LuWB4 in Cmmm by DFT-PBE => volume 10.3 Å³ per atom